DFT (r2SCAN) gives a Ga atom (bonded to 4 O at 1.80 to 1.91 Å) in amorphous indium gallium zinc oxide with an atomic ratio of In:Ga:Zn = 1:1:2 (pristine, quenched model 4) (remark: such values missed their lab check; a learned potential made the glass) a ⁷¹Ga quadrupole coupling C_Q (eQV_zz/h) of 18.5 MHz and an EFG tensor asymmetry of 0.68.

PBE0-D3(BJ)//ωB97X-D3(BJ) predicts that the gas-phase dissociative electron attachment e⁻ + tmeda → (CH3)2NCH2CH2N(CH2)CH3⁻ + H (parent molecule: tetramethylethylenediamine) (remark: not checked against measurements) has a thermodynamic threshold energy at 0 K of 3.98 eV.

HISS predicts that V_O in amorphous In-Ga-Zn-O (In:Ga:Zn = 2:1:1 at. ratio) (sample #3, 171 atoms) (remark: a learned potential made the glass; not checked against measurements) has a (+2/0) charge transition level below the conduction band minimum, between the most stable site of each charge state of -0.04 eV.

r²SCAN-D4//ωB97X-D3(BJ) predicts that the pre-reactive complex for the protonolysis reaction WCl5 + CH3OH → W(CH3O)Cl4 + HCl in the gas phase (S = 1/2) (remark: not checked against measurements; strong spin-orbit coupling is left out) has an enthalpy relative to the separated reactants at 298 K of -80.2 kJ/mol.

LC-ωPBE-D3(BJ)/SMD//B3LYP-D4 predicts that the aqueous cleavage of the Si-N bond of Si(NH2)3-NHSiH3 (a cluster model of silicon nitride) by HO2⁻ (keeping its O-O bond) (3 additional explicit water molecules, 1 M etchant, associative mechanism) (remark: this method missed its lab check; ωB97M-V's Si-N barriers are far below those from measured etch rates) has a maximum Gibbs energy rise from the reactants or any minimum to a later transition state at 25 °C of 60.6 kJ/mol and a base-10 logarithm of the per-bond Eyring rate in s⁻¹ at 25 °C and an etchant concentration of 1 mol L⁻¹ of 2.2.

r²SCAN+rVV10//rev-vdW-DF2 predicts that the OH adsorbate layer on the Si termination of hexagonal MoSi2(10-11) (periodic surface cell of 1.07 square nanometres) (remark: not checked against measurements; the surface itself rearranges; at best metastable in rev-vdW-DF2) has an E_form per adsorbate (mean, 16.9 nm⁻², reference states H2O(g), H2(g)) of -1.04 eV.

HSE06-D3(BJ)//r²SCAN+rVV10 gives the reaction N-H* + HfCl4 → N-HfCl3* + HCl at a full inhibitor layer of methanesulfonic acid (bound by MeSO3H + NH2* → CH3SO3* + NH3; 3.4 per nm²), less one molecule per cell, on a-Si3N4 with 4.3 NH2/nm² and 4.3 NH/nm² (1.16 nm² periodic slab model) (remark: not checked against measurements; an unconfirmed saddle; its edge-sharing tetrahedra may be unusually reactive; one patch of a glass that a learned potential made; the slab has a lower form) a ΔETS (vs. separated reactants) of -0.09 eV, an activation energy from the adsorbed state of 1.24 eV and a ΔETS = ETS(with inhibitor) − ETS(without inhibitor), best site on each surface of 1.40 eV.

CCSD(T)//ωB97X-D3(BJ) gives gaseous IrO2H (name: hydridodioxoiridium) (remark: not checked against measurements) a VIE of 10.91 eV, an adiabatic ionization energy of 10.85 eV, an electron affinity at the fixed neutral geometry of 1.25 eV, an electron affinity (adiabatic) of 1.76 eV and an anion vertical detachment energy of 1.92 eV.

PBEsol ΔSCF on HSE06 geometries predicts that a Ga atom (bonded to 5 O at 1.89 to 2.03 Å; 2.1 Å from the defect's centre; 2.5 Å into the amorphous InGa3Zn2O8 from the interface) at an O vacancy (charge 0; 2.5 Å into the amorphous InGa3Zn2O8 from the interface) in a stack of amorphous InGa3Zn2O8 capped with amorphous HfO2 (remark: atoms' shifts narrowly missed their lab check; one small model of the interface) has a Ga 2p BE shift (reference: mean peak position inside the amorphous InGa3Zn2O8, defect absent) of -0.33 eV, an initial-state Ga 2p CLS vs. the mean line of the defect-free a-InGa3Zn2O8 interior of -0.03 eV and a core-hole screening part of the gallium 2p XPS peak shift from the mean position inside the defect-free amorphous InGa3Zn2O8 layer of -0.30 eV.

r²SCAN+rVV10 gives MnCp2 adsorbed on bare Cu(111) (undissociated, 1.14 molecules/nm²) a smallest interatomic distance between non-bonded adsorbate C and surface Cu atoms of 2.84 Å.

optB88-vdW//rev-vdW-DF2 predicts that the MoO2(CH3)Br + H → MoO2Br + CH4 reaction with all species adsorbed on Mo(111) (remark: this method puts whole depositions too far uphill) has a reaction energy with each species adsorbed separately of -0.04 eV.

r²SCAN ΔSCF on r²SCAN+rVV10 geometries gives a surface Ir atom (bonded to 9 Ir, and to C of the adsorbate; 1.2 Å below the adsorbate-free surface's top heavy atom) beside reacted ZnMe2 (split into CH3Zn (on Ir) and CH3 (on Ir)) on Ir(111), with a quarter layer of O in fcc hollows (2×2) (coverage 0.98 per nm²) (remark: its lab check passed, but had no case like this; other products may be lower) an Ir 4f7/2 BE (vs. EF, one-point calibration to experiment) of 60.35 eV, a XPS chemical shift of Ir 4f7/2 from the substrate component of -0.46 eV, an Ir 4f7/2 CLS in the initial-state approximation, relative to the substrate peak of -0.57 eV and a final-state contribution to the Ir 4f7/2 core-level shift relative to the substrate peak of 0.11 eV.

ωB97M-V//ωB97X-D3(BJ) predicts that the gas-phase dissociation HfCl4(SMe2) → HfCl3(SMe2) + Cl (remark: not checked against measurements) has a BDE(0 K) of 5.14 eV.

optB88-vdW//r²SCAN+rVV10 gives tricarbonyl(trimethylenemethane)ruthenium adsorbed on a full inhibitor layer of pyridine (bound by pyridine → C5H4N* + H*; 3.8 per nm²) on bare C54-phase TiSi2(001) (1.57 nm² periodic slab model) (remark: not checked against measurements; the slab has a lower form) a molecular ΔE_ads (negative for binding) of -0.82 eV.

harmonic transition-state theory on r²SCAN+rVV10//rev-vdW-DF2 gives the elementary step RuO2* + * → RuO* + O* on Ru(10-15) (remark: the same calculation in rev-vdW-DF2 missed its lab check on barriers) a log10(k1/s⁻¹), forward step, T = 200 °C of 8.8, a log10(k1/s⁻¹), forward step, T = 300 °C of 9.5, a log10(k1/s⁻¹), forward step, T = 400 °C of 9.9, a log₁₀(k_−1/s⁻¹), reverse step, per site with θ = 1 for each reacting adsorbate, T = 300 °C of 4.1 and a reactive sticking coefficient at 300 °C (log10) of 0.0.

transition-state theory on rev-vdW-DF2//r²SCAN+rVV10 predicts that the reaction F* + RuO4 → RuO4F* (bound by one of its O in the place of that F) on a-SiO2 with 4.1 F/nm² (10 Pa gas pressure, 1.45 nm² cell) (remark: this method missed its lab check on sticking probabilities; one patch of a glass that a learned potential made; the saddle may be that of another motion; the slab has a lower form; with estimated vibrations) has a log10[k(250 °C)/s⁻¹] for the adsorbed precursor state reacting of -3.5.

PBEsol ΔSCF on r²SCAN+rVV10 geometries predicts that a surface Rh atom (bonded to H and 9 Rh; level with the adsorbate-free surface's top heavy atom; one of 3 alike) beside the adsorbed product of the step OH* → O* + H* (earlier: OH is adsorbed alone) on clean Rh(111) surface (adsorbed at an areal density of 1.01/nm²) (remark: the product may have lower forms) has a Rh 3d5/2 BE (vs. EF, one-point calibration to experiment) of 306.81 eV and a XPS chemical shift of Rh 3d5/2 from the substrate component of -0.41 eV.

ωB97M-V//ωB97X-D3(BJ) predicts that gaseous CH2NHMe (name: methylaminomethyl radical) has an adiabatic ionization energy of 5.81 eV.

ωB97X-D3(BJ) gives the gas-phase ZrF4···Zn(C2H5)2 adduct formed prior to ligand exchange to Zr(C2H5)F3 and Zn(C2H5)F (multiplicity = 1) a Zr–F separation for the bond that undergoes scission in the reaction of 1.93 Å, a Zr-F MBO (bond broken on reaction) of 0.84, a Zn–C separation for the bond that undergoes scission in the reaction of 2.00 Å, a Zn-C MBO (bond broken on reaction) of 0.83, a separation of the zirconium and carbon atoms between which the reaction forms a bond of 2.69 Å and a Mayer bond order for the zirconium–carbon bond established in the course of the reaction of 0.21.

scalar-relativistic ωB97M-V predicts that the isolated neutral Rh–Pd diatomic system (lowest-energy spin-unrestricted solution found) (remark: unlike r2SCAN's) has a net number of unpaired spins at a separation of 0.7 Å of 3, a net number of unpaired spins at a separation of 0.8 Å of 3 and a net number of unpaired spins at a separation of 1.6 Å of 1.

DFT (r2SCAN) predicts that interstitial hydrogen in amorphous indium gallium zinc oxide (In:Ga:Zn = 3:1:2) (mean over O sites whose first shell is 1 Ga + 3 Zn) (remark: a learned potential made the glass; not checked against measurements) has an energy relative to the average O site, charge +1 of 0.10 eV.

DFT (PBEsol) predicts that ScNi2In in Fm-3m (r2SCAN-relaxed structure) has a ρλ at constant λ of 9.17 ×10⁻¹⁶ Ω m².

r²SCAN on PBEsol geometries predicts that vacancies created by randomly removing W atoms in Al5W in P6322 (38% of W sites, equivalent to 6.2 per 100 total lattice sites) has a DOS at EF of 0.33 states/(eV atom).

PBEsol + Boltzmann transport with a constant mean free path predicts that SrPt2As2 in P21/c (crystal structure from r²SCAN, cell edges b, c, a in order of increasing length) (remark: the same calculation in r2SCAN missed its lab check; so anisotropic that a polycrystal's value can lie far from the mean) has an apparent carrier conc. n_Hall at 295 K (from magnitude of avg. RH) of 9.02 ×10²² cm⁻³ and a μH/λ at 295 K (mean free path λ in nm) of 0.323 cm2/V·s.

DFT (r2SCAN) predicts that an O atom (bonded to 1 In and 2 Zn at 1.89 to 2.09 Å) in a-InGaZnO4 (cooling rate 270 K/ps) (pristine, quenched model 2) (remark: such values missed their lab check; a learned potential made the glass) has a ¹⁷O NMR quadrupolar coupling parameter C_Q of 1.73 MHz and an EFG tensor asymmetry of 0.39.

scalar-relativistic r²SCAN gives an isolated pair of neutral C and Bi atoms (lowest electronic state found, classical scattering by the repulsive part of the potential, Bi striking C at rest, by laboratory energy) (remark: not checked against measurements) a −(1/N)(dE/dx)_n at E = 1840 eV of 593 eV Å², a −(1/N)(dE/dx)_n at E = 5520 eV of 1040 eV Å², a −(1/N)(dE/dx)_n at E = 18399 eV of 1700 eV Å² and a −(1/N)(dE/dx)_n at E = 55197 eV of 2360 eV Å².

hybrid DFT (HSE06) gives O vacancy with 2 added H atoms near the amorphous SiO2/amorphous InGaZnO4 interface (3.3 angstroms inside the InGaZnO4 (amorphous) from interface 1) (remark: one site in one model; includes a wider rearrangement of the stack; a lower structure may be missing; not checked against measurements) a binding energy against dissociation into 2 free H atoms (positive = bound), with charge +2 conserved of 4.86 eV.

binary-encounter-Bethe (BEB) theory on Hartree-Fock orbitals with an ωB97M-V threshold predicts that gaseous Si(NH2)2 (name: diamidosilicon) (remark: not checked against measurements) has a Maxwellian electron-impact ionization rate coefficient at Te = 2 eV of 4.4e-16 m³/s, a Maxwellian electron-impact ionization rate coefficient at Te = 3 eV of 2.8e-15 m³/s, a Maxwellian electron-impact ionization rate coefficient at Te = 5 eV of 1.5e-14 m³/s and a Maxwellian electron-impact ionization rate coefficient at Te = 10 eV of 6.7e-14 m³/s.

r²SCAN+rVV10+SOC gives interstitial Fe inside the layer in free-standing monolayer 2H-WS2 (remark: the same atoms are lower as another defect; such values missed their lab check) a (2+/+) CTL above the VBM of -0.70 eV, a (2+/+) CTL below the CBM of 2.41 eV, a vacuum-referenced (+2/+1) charge transition level of -6.42 eV, a (+/-) CTL above the VBM of 0.90 eV, a (+/-) CTL below the CBM of 0.81 eV and a vacuum-referenced (+1/-1) charge transition level of -4.82 eV.

transition-state theory on rev-vdW-DF2//r²SCAN+rVV10 gives the reaction O-[C3H9Si]* + WCl5 → O-WCl4* + [C3H9Si]Cl at a full inhibitor layer of (dimethylamino)trimethylsilane (bound by SiMe3(NMe2) + H* → SiC3H9* + C2H7N; 2.7 per nm²) on amorphous Al2O3 with 7.2×10¹⁴ OH/cm² (10 Pa gas pressure, 1.11 nm² cell) (remark: not checked against measurements; one patch of a glass that a learned potential made; the slab has a lower form; with estimated vibrations) a log10(net TOF / s⁻¹) at 250 °C, without competing reactions of -9.7, a log10(net TOF / s⁻¹) at 400 °C, without competing reactions of -7.9 and a log10(net TOF / s⁻¹) at 550 °C, without competing reactions of -6.8.

ωB97M-V/SMD//B3LYP-D4 with no outer waters predicts that the aqueous [Sb(C2O4)(OH)2]⁻ ion (seesaw, singlet, ligand bound by 2 carboxyl O; ligand, in any protonation state: oxalate) has a HOMO energy of -9.713 eV, an E(LUMO) (may correspond to a diffuse state) of 0.778 eV, a continuum solvation energy of -286.5 kJ/mol and a dipole moment about the center of mass of 13.17 D.

ωB97M-V/C-PCM//B3LYP-D4 predicts that Si–H bond cleavage in the silicon cluster model SiH(SiH3)2-H by OH⁻ in aqueous solution (1 further explicit water, etchant at 1 mol/L, associative path) (remark: this method missed its lab check; the change with temperature is unreliable; with so few waters the separated reactants lie too high, so the etchant seems too reactive) has a base-10 logarithm of the per-bond Eyring rate in s⁻¹ at 80 °C and an etchant concentration of 1 mol L⁻¹ of 7.1.